First-principles data

Within rev-vdW-DF2, H loss from Si2H6* to form SiH3SiH2* and H* on the Si-terminated (111) facet of C54-type TiSi2 already bearing 5.9 I adatoms per nm² (1.36 nm² cell) (remark: the layer has a lower arrangement that the search missed; the surface itself rearranges; the layer rearranges into a higher form than its reference, and a lower one may exist) is found to have a Si-H distance in the transition state (breaking bond) of 1.84 Å, a magnitude of the transition state's imaginary frequency (rigid slab) of 448 cm-1, a net Bader charge on the adsorbate in the transition state of -0.23 e and a zero-point correction to the forward barrier of -0.08 eV.
Within r2SCAN, a Zn atom (bonded to 4 O at 1.94 to 2.02 Å) in amorphous gallium-zinc oxide (1:2 Ga:Zn) (defect-free, quenched sample 4) (remark: such values missed their lab check; a learned potential made the glass; the sign means little, as η is near 1) is found to have a quadrupole coupling C_Q of ⁶⁷Zn of 15.4 MHz and a field-gradient asymmetry η of 0.95.
Within transition-state theory with Eckart tunneling on r²SCAN-D4//ωB97X-D3(BJ), the gas-phase reaction Mo(cyclo[CH2CHCHCHCHCHCH])(CO)2 + Si(OH)(OSiH3)3 → MoH(OSi(OSiH3)3)(cyclo[CH2CHCHCHCHCHCH])(CO)2 (second reactant: a molecular model of a lone silanol; surface modeled: silica) (remark: not checked against measurements; overstated, as the saddle lies below the reactants) is found to have a log10 of the rate constant in cm³ molecule⁻¹ s⁻¹ (100 °C, high-pressure limit) of -13.5, a log10 of the rate constant in cm³ molecule⁻¹ s⁻¹ (200 °C, high-pressure limit) of -14.2, a log10 of the rate constant in cm³ molecule⁻¹ s⁻¹ (300 °C, high-pressure limit) of -14.7 and a log10 of the rate constant in cm³ molecule⁻¹ s⁻¹ (400 °C, high-pressure limit) of -15.0.
A Ta-on-In substitution (Ta_In) in zinc-blende indium phosphide (in its lowest form at each charge) was studied in DD-r²SCAN, where its relaxation volume (charge +2, Fermi level at the valence band top) equals 0.6 Å³, its relaxation volume (charge +2, Fermi level at the conduction band bottom) equals 28.7 Å³, its slope of the formation energy with tensile biaxial strain in the (001) plane (charge +2, Fermi level at the valence band top) equals -3 meV/% and its slope of the formation energy with tensile strain under uniaxial stress along [110] (charge +2, Fermi level at the valence band top) equals -1 meV/%.
Within optB88-vdW//rev-vdW-DF2, the reaction Cu(Cp)* → Cu(cyclo[CCHCHCHCH])* + H* on Cu(111) (remark: the same calculation in rev-vdW-DF2 missed its lab check) is found to have an activation barrier from the adsorbed reactant of 1.69 eV.
Within transition-state theory on RPBE with r²SCAN+rVV10's prefactor, a single Sn adatom on the Mo(211) surface (remark: the same calculation in r2SCAN+rVV10 missed its lab check on barriers) is found to have a rate per path of hopping in the second easiest direction (25 °C) of 3.4e-12 s⁻¹, a rate per path of hopping in the second easiest direction (100 °C) of 2.2e-07 s⁻¹, a rate per path of hopping in the second easiest direction (250 °C) of 0.066 s⁻¹ and a rate per path of hopping in the second easiest direction (400 °C) of 71 s⁻¹.
MoO2Cl2 + GeH3 → MoO2Cl + GeH3Cl (abstraction, gas phase) was studied in CCSD(T)//ωB97X-D3(BJ) (remark: the same calculation in ωB97M-V missed its lab check on transition metals' reaction enthalpies), where its reaction enthalpy at 298 K equals 1.3 kJ/mol.
An ordered monolayer of the aminosilane C15H36N2Si (O-H* + R-SiMe2(NMe2) → O-SiMe2R* + HNMe2, R = 11-aminoundecyl) on hydroxylated α-Al2O3(0001), with 15.3 bridging OH per nm² (3.41 molecules per nm², 2 per cell) was studied in rev-vdW-DF2 (remark: this kind of calculation missed its lab check; such changes were mostly too negative), where its change in work function on coating (the step in the vacuum level, with no band bending) equals 0.62 eV.